First-principles data

1. BaO6SrTi2 (space group P4/mmm), +2.4% biaxial strain in the (100) plane: rigid-ion Morse (force field) strain energy per atom 9.349 meV per atom, mean in-plane stress σ_∥ (positive = tensile) 4.849 GPa
2. Ta2O5 (space group Cmmm), -1.5% biaxial strain in the (001) plane: PET-OMAD-S (machine-learned potential) strain energy per atom 11.60 meV per atom, mean in-plane stress σ_∥ (positive = tensile) -9.372 GPa
3. ordered Sn0.75Si0.25 (space group P3m1), -0.75% uniaxial strain along [0001]: PET-OMat-S (machine-learned potential) strain energy per atom 0.447 meV per atom, uniaxial stress σ (positive in tension) -0.604 GPa
4. ordered GaAs0.6Sb0.4 (space group R3m), +3.6% biaxial strain in the (11-20) plane: r²SCAN strain energy per atom 26.22 meV per atom, mean in-plane stress σ_∥ (positive = tensile) 4.374 GPa
5. AlN (space group F-43m), +2% uniaxial strain along [001]: r²SCAN strain energy per atom 2.652 meV per atom, uniaxial stress σ (positive in tension) 4.205 GPa
6. La2LuO6Y (space group P2_1/c), +3% biaxial strain in the (001) plane, other dimensions held: GGA-PBE (remark: doubtful) strain energy per atom 25.88 meV per atom
7. Ba2O9SrTi3 (space group Amm2), -0.75% uniaxial strain along [100]: GGA-PBE strain energy per atom 0.435 meV per atom, uniaxial stress σ (positive in tension) -1.412 GPa
8. corundum-type O3Ti2 (space group R-3c), +1% biaxial strain in the (0001) plane: GGA-PBEsol strain energy per atom 1.810 meV per atom, mean in-plane stress σ_∥ (positive = tensile) 3.424 GPa